Computed values

crystal & symmetry & functional & remark & result \\
\hline
V$_2$Mo$_2$O$_{11}$ & P-1, no. 2 & r2SCAN+rVV10 & - & ρ$_{calc}$ 3.94 g/cm³; atomisation energy per atom 5.80 eV atom⁻¹ \\
(40-41)-oriented Zr$_9$Ta$_7$N$_{24}$ surface & R-3, no. 148 & r2SCAN & - & E$_{vac}$ − E$_{VBM}$ 5.43 eV \\
CaBiZnVO$_6$ & P2$_1$/m, no. 11 & r2SCAN & - & net magnetization 0.00 μ_B/atom \\
Sr$_3$TeS$_2$ & Immm, no. 71 & r2SCAN+rVV10 & - & G-modulus 30 GPa; E 74 GPa \\
Ba3Nb6Si4O26 & P-62m & HSE06 & - & computed smallest direct band-gap energy E$_g$,dir 3.87 eV \\
Cs$_4$CaI$_6$ & R-3c, no. 167 & r2SCAN+rVV10 & - & computed band gap E$_g$ 4.39 eV \\
K$_4$Na$_{14}$Ba$_9$O$_{18}$ & P-3m1, no. 164 & HSE06 & - & computed band gap E$_g$ 3.83 eV \\
(102)-oriented NaMgZnAlTe$_4$ surface & I-4, no. 82 & r2SCAN & may be polar & E$_{surf}$ 0.40 J/m^2 \\
(102)-oriented TaNb surface & P4/nmm, no. 129 & r2SCAN & - & work function 4.70 eV \\
lead(II) titanate & R-3, no. 148 & r2SCAN+U+rVV10 & - & energy cost of exfoliation per unit area (ΔE$_{exf}$) 17.2 meV/Å^2 \\
GdAg7CdSn3Te4Se8 & P1 & r2SCAN & - & cell volume per atom 29.5 A^3/atom \\
La$_3$CuO$_6$ & P2/m, no. 10 & r2SCAN+U+rVV10 & - & bulk modulus B 134 GPa \\